Crystal & Case & Method & Remark & Result \\
\hline
amorphous HfO$_{2}$ with 6.7 OH/nm² & reaction O-H* + LaCp3 → O-La(C5H5)2* + CpH (LaCp3 = tris(cyclopentadienyl)lanthanum) at a full inhibitor layer of (dimethylamino)trimethylsilane (bound by SiMe3(NMe2) + H* → SiC3H9* + C2H7N; 2.5 per nm²), 1.19 nm² cell, gas at 10 Pa & transition-state theory on HSE06-D3(BJ)//r²SCAN+rVV10 & not checked against measurements; one patch of a glass that a learned potential made; with estimated vibrations & lg(r$_{net}$ / s⁻¹) per site, competing pathways excluded, T = 150 °C -14.1; lg(r$_{net}$ / s⁻¹) per site, competing pathways excluded, T = 250 °C -11.6; lg(r$_{net}$ / s⁻¹) per site, competing pathways excluded, T = 350 °C -10.1 \\
bare Cu(111) & reaction Ru(tmm)(CO)3 → Ru(tmm)(CO)2* + CO* (Ru(tmm)(CO)3 = tricarbonyl(trimethylenemethane)ruthenium) at a full inhibitor layer of pivalic acid (bound by tBuCOOH → C5H9O2* + ½ H2; 3.4 per nm²), 1.48 nm² cell, gas at 10 Pa & transition-state theory on rev-vdW-DF2//r²SCAN+rVV10 & not checked against measurements; an unconfirmed saddle; the inhibitors move aside, over an unknown barrier; the product can fall back, so it assumes a further step that takes 1 s; with estimated vibrations & lg(r$_{net}$ / s⁻¹) per site, competing pathways excluded, T = 150 °C -29.8 \\
bare Ru(0001) & reaction Ru(EtCp)2 → C14H17Ru* + H* (by C-H scission; Ru(EtCp)2 = bis(ethylcyclopentadienyl)ruthenium) at a full inhibitor layer of benzenethiol (bound by PhSH → C6H5S* + ½ H2; 1.9 per nm²), less one molecule per cell,, 1.57 nm² cell, gas at 10 Pa & transition-state theory on r²SCAN+rVV10 & not checked against measurements; an unconfirmed saddle; assumes that the H is carried off; the inhibitors move aside, over an unknown barrier; with estimated vibrations & lg(r$_{net}$ / s⁻¹) per site, competing pathways excluded, T = 150 °C 4.1; lg(r$_{net}$ / s⁻¹) per site, competing pathways excluded, T = 250 °C 4.1; lg(r$_{net}$ / s⁻¹) per site, competing pathways excluded, T = 350 °C 4.1 \\
clean (110) surface of tungsten & reaction Hf(NMe2)4 → Hf(NMe2)3* + NMe2* (Hf(NMe2)4 = tetrakis(dimethylamido)hafnium) at a full inhibitor layer of 1-octanethiol (bound by OctSH → C8H17S* + ½ H2; 6.1 per nm²), 1.48 nm² cell, gas at 10 Pa & transition-state theory on rev-vdW-DF2//r²SCAN+rVV10 & not checked against measurements; from a constrained structure, not a true saddle; the final products' energy is unknown; the inhibitors move aside, over an unknown barrier; with estimated vibrations & lg(r$_{net}$ / s⁻¹) per site, competing pathways excluded, T = 150 °C -185.4; lg(r$_{net}$ / s⁻¹) per site, competing pathways excluded, T = 250 °C -151.3; lg(r$_{net}$ / s⁻¹) per site, competing pathways excluded, T = 350 °C -128.1 \\
amorphous Si$_{3}$N$_{4}$ functionalized with fluorine at 4.3 atoms/nm² and NH at 4.3 groups/nm² & reaction N-H* + Ru(PhEt)(Et-chd) → N-Ru(PhEt)(Et-chd·H)* (Ru(PhEt)(Et-chd) = (1-ethyl-1,4-cyclohexadiene)(ethylbenzene)ruthenium), 1.16 nm² cell, gas at 10 Pa & transition-state theory on ωB97M-V//r²SCAN+rVV10 & r2SCAN+rVV10 missed its lab check on sticking probabilities; a lower path may exist; crowded by its periodic images; its edge-sharing tetrahedra may be unusually reactive; one patch of a glass that a learned potential made; the path runs on past a lower product; the product can fall back, so it assumes a further step that takes 1 s; the saddle may be that of another motion; the slab has a lower form; with estimated vibrations & lg(r$_{net}$ / s⁻¹) per site, competing pathways excluded, T = 150 °C -21.1; lg(r$_{net}$ / s⁻¹) per site, competing pathways excluded, T = 250 °C -20.1; lg(r$_{net}$ / s⁻¹) per site, competing pathways excluded, T = 350 °C -19.4; lg(r$_{net}$ / s⁻¹) per site, competing pathways excluded, T = 450 °C -18.8 \\
bare NiSi(010), in the setting Pnma, whose b is the shortest axis & reaction Hf(NMe2)4 → Hf(NMe2)3* + NMe2* (Hf(NMe2)4 = tetrakis(dimethylamido)hafnium) at a full inhibitor layer of aniline (bound by aniline → C6H6N* + H*; 2.7 per nm²), 1.13 nm² cell, gas at 10 Pa & transition-state theory on rev-vdW-DF2//r²SCAN+rVV10 & not checked against measurements; from a constrained structure, not a true saddle; the product can fall back, so it assumes a further step that takes 1 s; the slab has a lower form; with estimated vibrations & lg(r$_{net}$ / s⁻¹) per site, competing pathways excluded, T = 150 °C -39.9; lg(r$_{net}$ / s⁻¹) per site, competing pathways excluded, T = 250 °C -36.2; lg(r$_{net}$ / s⁻¹) per site, competing pathways excluded, T = 350 °C -33.7 \\
amorphous MoO3 with 4.1 OH per nm² (a model of molybdenum's native oxide), carrying the product of Mo(cht)(CO)3 → Mo(cht)(CO)2* + CO & reaction Mo(cht)(CO)2* + H2 → MoH(cht)(CO)2* + H* (with that H on an atom that held the fragment), 1.46 nm² cell, gas at 10 Pa & transition-state theory on optB88-vdW//r²SCAN+rVV10 & not checked against measurements; a higher saddle may lie on the way; a lower path may exist; a spin crossing wasn't calculated; one patch of a glass that a learned potential made; the adsorbed and transition states count from slightly different forms of the surface; the precursor's own reaction is doubtful; the product can fall back, so it assumes a further step that takes 1 s; the reference surface relaxed to a lower form; the surface rearranged as it relaxed; with estimated vibrations & lg(r$_{net}$ / s⁻¹) per site, competing pathways excluded, T = 150 °C -17.2; lg(r$_{net}$ / s⁻¹) per site, competing pathways excluded, T = 250 °C -13.2; lg(r$_{net}$ / s⁻¹) per site, competing pathways excluded, T = 350 °C -11.6; lg(r$_{net}$ / s⁻¹) per site, competing pathways excluded, T = 450 °C -11.4 \\
clean TiN(100) surface & reaction [C4H9S]* + TiBr4 → Br* + [C4H9S]TiBr3 at a full inhibitor layer of butanethiol (bound by BuSH → C4H9S* + ½ H2; 5.6 per nm²), less one molecule per cell,, 1.78 nm² cell, gas at 10 Pa & transition-state theory on r²SCAN+rVV10 & not checked against measurements; from a constrained structure, not a true saddle; in the adsorbed product the ligand only bridges to the surface; other bonds change too; the reference layer relaxed to a lower form; with estimated vibrations & lg(r$_{net}$ / s⁻¹) per site, competing pathways excluded, T = 250 °C -14.8; lg(r$_{net}$ / s⁻¹) per site, competing pathways excluded, T = 400 °C -11.8; lg(r$_{net}$ / s⁻¹) per site, competing pathways excluded, T = 550 °C -9.8 \\
wz-CoO(0001) with 5.7 bridging OH nm⁻², as a model of the native oxide on cobalt & reaction O-[C6H11]* + Ru(EtCp)2 → O-Ru(EtCp)* + [C6H11]EtCp (Ru(EtCp)2 = bis(ethylcyclopentadienyl)ruthenium) at a full inhibitor layer of 3-hexyne (bound by hexyne + H* → C6H11*; 2.8 per nm²), 1.40 nm² cell, gas at 10 Pa & transition-state theory on optB88-vdW//r²SCAN+rVV10 & not checked against measurements; from a constrained structure, not a true saddle; the final products' energy is unknown; this method nearly closes the oxide's gap; with estimated vibrations & lg(r$_{net}$ / s⁻¹) per site, competing pathways excluded, T = 150 °C -66.7; lg(r$_{net}$ / s⁻¹) per site, competing pathways excluded, T = 250 °C -54.2; lg(r$_{net}$ / s⁻¹) per site, competing pathways excluded, T = 350 °C -45.6 \\
amorphous Al$_{2}$O$_{3}$ with 7.2 OH/nm² & reaction O-H* + MoO2Cl2 → O-MoO2Cl* + HCl at a full inhibitor layer of (dimethylamino)dimethyl(3,3,3-trifluoropropyl)silane (bound by SiMe2(C2H4CF3)(NMe2) + H* → SiC5H10F3* + C2H7N; 1.8 per nm²), less one molecule per cell,, 1.11 nm² cell, gas at 10 Pa & transition-state theory on r²SCAN+rVV10 & not checked against measurements; one patch of a glass that a learned potential made; the slab has a lower form; with estimated vibrations & lg(r$_{net}$ / s⁻¹) per site, competing pathways excluded, T = 250 °C 4.1; lg(r$_{net}$ / s⁻¹) per site, competing pathways excluded, T = 400 °C 4.0; lg(r$_{net}$ / s⁻¹) per site, competing pathways excluded, T = 550 °C 3.5 \\
clean (111) surface of platinum & reaction [C2H3O2]* + Hf(NMe2)4 → NMe2* + [C2H3O2]Hf(NMe2)3* (Hf(NMe2)4 = tetrakis(dimethylamido)hafnium) at a full inhibitor layer of acetic acid (bound by AcOH → C2H3O2* + ½ H2; 7.2 per nm²), less one molecule per cell,, 1.67 nm² cell, gas at 10 Pa & transition-state theory on r²SCAN+rVV10 & not checked against measurements; from a constrained structure, not a true saddle; the final products' energy is unknown; with estimated vibrations & lg(r$_{net}$ / s⁻¹) per site, competing pathways excluded, T = 150 °C -30.4; lg(r$_{net}$ / s⁻¹) per site, competing pathways excluded, T = 250 °C -25.8; lg(r$_{net}$ / s⁻¹) per site, competing pathways excluded, T = 350 °C -22.6 \\
amorphous SiO$_{2}$ with 4.1 OH/nm² & reaction AlH3(NMe3) → AlH3* + NMe3 (AlH3(NMe3) = trihydrido(trimethylamine)aluminium) at a full inhibitor layer of (dimethylamino)trimethylsilane (bound by SiMe3(NMe2) + H* → SiC3H9* + C2H7N; 2.8 per nm²), less one molecule per cell,, 1.45 nm² cell, gas at 10 Pa & transition-state theory on HSE06-D3(BJ)//r²SCAN+rVV10 & not checked against measurements; from a constrained structure, not a true saddle; one patch of a glass that a learned potential made; the products lie above the transition state; the slab has a lower form; with estimated vibrations & lg(r$_{net}$ / s⁻¹) per site, competing pathways excluded, T = 150 °C -1.0; lg(r$_{net}$ / s⁻¹) per site, competing pathways excluded, T = 250 °C -0.1; lg(r$_{net}$ / s⁻¹) per site, competing pathways excluded, T = 350 °C 0.5 \\
bare cubic-phase TaN(100) with a distortion & reaction RuCpEt(CO)2 → C9H9O2Ru* + H* (by C-H scission, on the surface's metal atoms; RuCpEt(CO)2 = dicarbonyl(cyclopentadienyl)(ethyl)ruthenium), 1.54 nm² cell, gas at 10 Pa & transition-state theory on optB88-vdW//r²SCAN+rVV10 & r2SCAN+rVV10 missed its lab check on sticking probabilities; a structure isn't fully relaxed; assumes that the H is carried off; its electronic state is in doubt; the ideal slab's distortion is peculiar to this cell; with estimated vibrations & lg(r$_{net}$ / s⁻¹) per site, competing pathways excluded, T = 150 °C -2.4; lg(r$_{net}$ / s⁻¹) per site, competing pathways excluded, T = 250 °C 0.6; lg(r$_{net}$ / s⁻¹) per site, competing pathways excluded, T = 350 °C 2.6; lg(r$_{net}$ / s⁻¹) per site, competing pathways excluded, T = 450 °C 3.8 \\
a-TiO$_{2}$ at 4.1 OH nm⁻² with surface-bound O-MoO$_{2}$(acac)* from the MoO$_{2}$(acac)2 + O-H* ligand-exchange step with Hacac elimination & reaction MoO2(acac)* + H2 → MoHO2* + Hacac, 1.46 nm² cell, gas at 10 Pa & transition-state theory on HSE06-D3(BJ)//r²SCAN+rVV10 & not checked against measurements; a higher saddle may lie on the way; one patch of a glass that a learned potential made; the precursor's own reaction is doubtful & lg(r$_{net}$ / s⁻¹) per site, competing pathways excluded, T = 150 °C -14.9; lg(r$_{net}$ / s⁻¹) per site, competing pathways excluded, T = 250 °C -11.1; lg(r$_{net}$ / s⁻¹) per site, competing pathways excluded, T = 350 °C -8.7; lg(r$_{net}$ / s⁻¹) per site, competing pathways excluded, T = 450 °C -7.0 \\
OH-terminated hexagonal La$_{2}$O$_{3}$(0001) at a coverage of 10.0 OH nm⁻² & reaction Ru(tmm)(CO)3 → RuC7H6O3* (in which the surface's O-H bond parts; Ru(tmm)(CO)3 = tricarbonyl(trimethylenemethane)ruthenium) at a full inhibitor layer of butanethiol (bound by BuSH + OH* → C4H9S* + H2O; 5.8 per nm²), less one molecule per cell,, 1.20 nm² cell, gas at 10 Pa & transition-state theory on ωB97M-V//r²SCAN+rVV10 & not checked against measurements; a higher saddle may lie on the way; an unconfirmed saddle; other bonds change too; the product can fall back, so it assumes a further step that takes 1 s; the slab has a lower form; the surface has many forms, and lower ones may exist; with estimated vibrations & lg(r$_{net}$ / s⁻¹) per site, competing pathways excluded, T = 150 °C -33.9; lg(r$_{net}$ / s⁻¹) per site, competing pathways excluded, T = 250 °C -30.4; lg(r$_{net}$ / s⁻¹) per site, competing pathways excluded, T = 350 °C -27.9 \\
clean (110) surface of molybdenum & reaction MoO2Cl2 → MoO2Cl2* (between the inhibitors) at a full inhibitor layer of CF3C2H4SH (bound by CF3C2H4SH → C3H4SF3* + ½ H2; 5.9 per nm²), less one molecule per cell,, 1.54 nm² cell, gas at 10 Pa & transition-state theory on optB88-vdW//r²SCAN+rVV10 & not checked against measurements; from a constrained structure, not a true saddle; the reference layer relaxed to a lower form; the top may be a constrained point on the way into the layer; with estimated vibrations & lg(r$_{net}$ / s⁻¹) per site, competing pathways excluded, T = 250 °C -2.9; lg(r$_{net}$ / s⁻¹) per site, competing pathways excluded, T = 400 °C -2.4; lg(r$_{net}$ / s⁻¹) per site, competing pathways excluded, T = 550 °C -2.0 \\
hydroxylated m-ZrO$_{2}$($\bar{1}$11) with 4.5 × 10¹⁴ bridging OH/cm² & reaction Si(nPr)(OMe)3 → Si(nPr)(OMe)2* + OMe* (with one of the surface's OH pulled off it and onto the Si; Si(nPr)(OMe)3 = trimethoxy(propyl)silane), 1.33 nm² cell, gas at 10 Pa & transition-state theory on optB88-vdW//r²SCAN+rVV10 & r2SCAN+rVV10 missed its lab check on sticking probabilities; a higher saddle may lie on the way; includes a rearrangement of the surface; the product can fall back, so it assumes a further step that takes 1 s; with estimated vibrations & lg(r$_{net}$ / s⁻¹) per site, competing pathways excluded, T = 150 °C -3.5; lg(r$_{net}$ / s⁻¹) per site, competing pathways excluded, T = 250 °C -3.7; lg(r$_{net}$ / s⁻¹) per site, competing pathways excluded, T = 350 °C -6.2; lg(r$_{net}$ / s⁻¹) per site, competing pathways excluded, T = 450 °C -8.1 \\
non-crystalline RuO$_{2}$ skin on Ru(0001) carrying 3.8 OH groups per nm² (native oxide of ruthenium, modelled) & reaction C5H7O2* + H* → Hacac at a full inhibitor layer of acetylacetone (enol) (bound by Hacac + OH* → C5H7O2* + H2O; 2.5 per nm²), 1.57 nm² cell & transition-state theory on rev-vdW-DF2//r²SCAN+rVV10 & r2SCAN+rVV10 missed its lab check on layers' densities and losses; a higher saddle may lie on the way; a structure isn't fully relaxed; its electronic state is in doubt; one patch of a glass that a learned potential made; other bonds change too; the loss may only thin the layer & lg(r$_{net}$ / s⁻¹) per site, competing pathways excluded, T = 150 °C -11.9; lg(r$_{net}$ / s⁻¹) per site, competing pathways excluded, T = 250 °C -6.9; lg(r$_{net}$ / s⁻¹) per site, competing pathways excluded, T = 350 °C -3.5; lg(r$_{net}$ / s⁻¹) per site, competing pathways excluded, T = 450 °C -1.0 \\
Si$_{0.5}$Ge$_{0.5}$(100) terminated with OH on the Si atom and H on the Ge atom of every dimer, on alternate sides of the row & reaction Mo(CO)6 → Mo(CO)5* + CO, 1.22 nm² cell, gas at 10 Pa & transition-state theory on optB88-vdW//r²SCAN+rVV10 & r2SCAN+rVV10 missed its lab check on sticking probabilities; one random arrangement of the alloy & lg(r$_{net}$ / s⁻¹) per site, competing pathways excluded, T = 150 °C -7.6; lg(r$_{net}$ / s⁻¹) per site, competing pathways excluded, T = 250 °C -6.2; lg(r$_{net}$ / s⁻¹) per site, competing pathways excluded, T = 350 °C -5.3; lg(r$_{net}$ / s⁻¹) per site, competing pathways excluded, T = 450 °C -4.5 \\
GaN(0001) with 3/4 ML OH and 1/4 ML H$_{2}$O on the top-layer Ga atoms & reaction O-H* + MoF6 → O-MoF5* + HF, 1.05 nm² cell, gas at 10 Pa & transition-state theory on HSE06-D3(BJ)//r²SCAN+rVV10 & r2SCAN+rVV10 missed its lab check on sticking probabilities; a higher saddle may lie on the way; includes a surface proton's move; the polar slab has an unscreened field; the slab has a lower form & lg(r$_{net}$ / s⁻¹) per site, competing pathways excluded, T = 150 °C 4.2; lg(r$_{net}$ / s⁻¹) per site, competing pathways excluded, T = 250 °C 4.2; lg(r$_{net}$ / s⁻¹) per site, competing pathways excluded, T = 350 °C 4.2; lg(r$_{net}$ / s⁻¹) per site, competing pathways excluded, T = 450 °C 4.1 \\
Si(100)-(2×1), with one NH2 and one H on each dimer, and every NH2 on the same side of the row & reaction [C4H9S]* + HfCl4 → Cl* + [C4H9S]HfCl3 at a full inhibitor layer of butanethiol (bound by BuSH + NH2* → C4H9S* + NH3; 3.4 per nm²), 1.18 nm² cell, gas at 10 Pa & transition-state theory on HSE06-D3(BJ)//r²SCAN+rVV10 & not checked against measurements; an unconfirmed saddle; the separated products may be too high; with estimated vibrations & lg(r$_{net}$ / s⁻¹) per site, competing pathways excluded, T = 150 °C -4.7; lg(r$_{net}$ / s⁻¹) per site, competing pathways excluded, T = 250 °C -3.7; lg(r$_{net}$ / s⁻¹) per site, competing pathways excluded, T = 350 °C -3.1 \\
clean (111) surface of rhodium & reaction MoCl5 → MoCl4* + Cl* at a full inhibitor layer of (dimethylamino)trimethylsilane (bound by SiMe3(NMe2) → SiC5H14N* + ½ H2; 2.0 per nm²), 0.99 nm² cell, gas at 10 Pa & transition-state theory on r²SCAN+rVV10 & not checked against measurements; an unconfirmed saddle; r2SCAN+rVV10's magnetism here may be an artefact; the inhibitors move aside, over an unknown barrier; the product can fall back, so it assumes a further step that takes 1 s; with estimated vibrations & lg(r$_{net}$ / s⁻¹) per site, competing pathways excluded, T = 250 °C -2.9; lg(r$_{net}$ / s⁻¹) per site, competing pathways excluded, T = 400 °C -2.2; lg(r$_{net}$ / s⁻¹) per site, competing pathways excluded, T = 550 °C -1.7 \\
Cu2O(100) with 5.6 bridging OH per nm² (a model of copper's native oxide), carrying the product of Mo(C6H6)2 → C12H11Mo* + H* (by C-H scission) & reaction Mo(C6H6)(C6H5)* + H2 → Mo(C6H5)(H2)* + C6H6 (with the co-reactant's H-H bond parted), 1.43 nm² cell, gas at 10 Pa & transition-state theory on r²SCAN+rVV10 & not checked against measurements; a higher saddle may lie on the way; a lower path may exist; an approximate top, which may be no true saddle; an unconfirmed saddle; the precursor's own reaction is doubtful; with estimated vibrations & lg(r$_{net}$ / s⁻¹) per site, competing pathways excluded, T = 150 °C -12.9; lg(r$_{net}$ / s⁻¹) per site, competing pathways excluded, T = 250 °C -9.7; lg(r$_{net}$ / s⁻¹) per site, competing pathways excluded, T = 350 °C -7.5; lg(r$_{net}$ / s⁻¹) per site, competing pathways excluded, T = 450 °C -5.9 \\
amorphous WO3 with 4.1 OH per nm² (a model of tungsten's native oxide), carrying the product of O-H* + Ru(dmbd)(CO)3 → O-Ru(CO)3(dmbd·H)* & reaction Ru(CO)3(dmbd·H)* + H2 → RuH(CO)3(dmbd·H)* + H* (with that H on an atom that held the fragment), 1.46 nm² cell, gas at 10 Pa & transition-state theory on optB88-vdW//r²SCAN+rVV10 & not checked against measurements; a by-product's leaving isn't counted; a product has no bond to the surface, and might desorb; an unconfirmed saddle; one patch of a glass that a learned potential made; other bonds change too; the product can fall back, so it assumes a further step that takes 1 s; with estimated vibrations & lg(r$_{net}$ / s⁻¹) per site, competing pathways excluded, T = 150 °C -10.9; lg(r$_{net}$ / s⁻¹) per site, competing pathways excluded, T = 250 °C -10.7; lg(r$_{net}$ / s⁻¹) per site, competing pathways excluded, T = 350 °C -10.6; lg(r$_{net}$ / s⁻¹) per site, competing pathways excluded, T = 450 °C -10.6 \\
clean NiAl(110) surface & reaction MoO2Cl2 → MoO2Cl* + Cl* at a full inhibitor layer of aniline (bound by aniline → C6H6N* + ½ H2; 4.3 per nm²), 0.92 nm² cell, gas at 10 Pa & transition-state theory on r²SCAN+rVV10 & not checked against measurements; from a constrained structure, not a true saddle; other bonds change too; the inhibitors move aside, over an unknown barrier; the product can fall back, so it assumes a further step that takes 1 s; the top may be a constrained point on the way into the layer; with estimated vibrations & lg(r$_{net}$ / s⁻¹) per site, competing pathways excluded, T = 250 °C -11.3; lg(r$_{net}$ / s⁻¹) per site, competing pathways excluded, T = 400 °C -9.7; lg(r$_{net}$ / s⁻¹) per site, competing pathways excluded, T = 550 °C -10.4 \\